Calculated properties

Y2Mg7S10 [C2/m, No. 12] was studied in HSE06, where its formation energy equals -1.8 eV per atom.

HfSnO3 [R3m, No. 160] was studied in r²SCAN, where its formation energy equals -2.7 eV per atom.

Within r2SCAN+rVV10, 2H-WSeS [P63mc] is found to have a formation energy of -0.8 eV per atom.

GeNCl [Pmmn, No. 59] was studied in r2SCAN+D4, where its formation energy equals -0.3 eV per atom.

γ-MgH2 [Pbcn] was studied in HSE06, where its formation energy equals -0.2 eV per atom. Experiment gives MgH2 (P42/mnm) a formation enthalpy of -75 kJ/mol (298 K).

EuSb3O8 [C2, No. 5] was studied in r²SCAN, where its formation energy equals -1.9 eV per atom.

CsAgB2Se4 [Ima2, No. 46] was studied in r2SCAN+rVV10, where its formation energy equals -0.4 eV per atom.

magnesium hexafluorosilicate (MgSiF6) [R-3, No. 148] was studied in r2SCAN0, where its formation energy equals -3.7 eV per atom.

Within r²SCAN, NaIn3Se4 [I422, No. 97] is found to have a formation energy of -0.8 eV per atom.

NdMn2Si2 [I4/mmm, No. 139] was studied in PBE, where its formation energy equals -0.6 eV per atom.

Ra2MgUO6 [P6_3mc, No. 186] was studied in r²SCAN, where its formation energy equals -3.2 eV per atom.

Within PBE, Ni2TeO6 [P312, No. 149] is found to have a formation energy of -0.8 eV per atom.

Within r²SCAN, Ba2Mn2Sb2O [P6_3/mmc, No. 194] is found to have a formation energy of -1.4 eV per atom.

Within r²SCAN, LiSrAs [P6_3/mmc, No. 194] (treated as non-magnetic) is found to have a formation energy of -1.2 eV per atom.

LiMoO2 [Fd-3m] was studied in r2SCAN+U+rVV10, where its formation energy equals -2.1 eV per atom.

Within r²SCAN, Hf2Ni [I4/mcm, No. 140] is found to have a formation energy of -0.3 eV per atom.